{"compound": "Ti3Ag4", "space_group": "I4/mmm", "system": "neutral Ag-on-Ti antisite (next to 6 Ag and 8 Ti), 35-atom cell, Ag-rich", "method": "PBEsol", "ΔE_f [eV]": 1.0}
{"compound": "Ni5As2", "space_group": "Ibam", "system": "(110) surface, 10.3 Å film", "method": "PBEsol", "electron work function [eV]": 4.7}
{"compound": "AuPd₂Zn", "space_group": "#123", "method": "r2SCAN", "unit-cell parameter a [Å]": 2.960, "length of lattice vector c [Å]": 6.872}
{"compound": "Sr2PdCuAs2", "space_group": "P-6m2", "system": "(11-20) surface, 4.2 Å film", "method": "HSEsol", "remark": "doubtful", "electronic DOS in a window of about ±0.2 eV centered on the Fermi energy [states/eV per atom]": 0.476}
{"compound": "AlI₄In", "space_group": "#11", "system": "Al_In× defect, 24-atom cell", "method": "r2SCAN+rVV10", "average outward displacement of the defect's nearest neighbors [Å]": -0.018, "largest displacement of a host atom [Å]": 0.145}
{"compound": "Cl₃KTc", "space_group": "#9", "method": "HSE06", "calculated maximum bandgap in the neighbourhood of the Fermi energy [eV]": 3.499, "calculated electronic gap between occupied and empty levels [eV]": 3.499}
{"compound": "Co₂Fe₈Si(001) slab", "space_group": "#12", "system": "11.9 Å film", "method": "PBEsol", "electron work function [eV]": 4.3}
{"compound": "B₄CO₄(110) slab", "space_group": "#82", "system": "4.0 Å film", "method": "MACE-MPA-0 (machine-learned potential)", "E_surf [J m⁻²]": -0.4}
{"compound": "NaCl-type AsSn(110) slab", "system": "12.1 Å film", "method": "PET-OMat-S (machine-learned potential)", "E_surf [J m⁻²]": 0.4}
{"compound": "Cd₃Mg₂Te₅(11-20) slab", "space_group": "#160", "system": "6.9 Å film", "method": "PBEsol", "electron affinity χ [eV]": 3.6}
{"compound": "Hg3Se2Te", "space_group": "Pmm2", "system": "neutral Se vacancy (site 1 of 3), 24-atom cell", "method": "PBE0-1/3", "calculated maximum bandgap in the neighbourhood of the Fermi energy [eV]": 1.084, "calculated electronic gap between occupied and empty levels [eV]": 1.084}
{"compound": "AlCu₄Ti₂W", "space_group": "#11", "method": "PET-OMat-S (machine-learned potential)", "bulk modulus K [GPa]": 137}
{"compound": "Cu₂MgPtSc₄(10-10) slab", "space_group": "#166", "system": "6.7 Å film", "method": "r2SCAN", "electron work function [eV]": 3.4}
{"compound": "CoSn8", "space_group": "P31m", "system": "neutral Sn vacancy (next to 1 Co and 8 Sn), 27-atom cell", "method": "PBEsol", "electronic DOS in a window of about ±0.4 eV centered on the Fermi energy [states/eV per atom]": 0.578}
{"compound": "Co₂Fe₂Pd", "system": "(101)-oriented slab, about 11 Å thick (on the ordered crystal's own axes), with Ir for the outermost Co", "method": "r2SCAN", "electronic DOS in a window of about ±0.2 eV centered on the Fermi energy [states/eV per atom]": 0.627, "spin polarisation near the Fermi level [%]": -43.62, "maximum spin magnetic moment on a single atom [Bohr magnetons]": 3.177}
{"compound": "KRbS₄Sb₂(100) slab", "space_group": "#5", "system": "15.2 Å film", "method": "HSE06", "calculated E_g^dir [eV]": 2.488}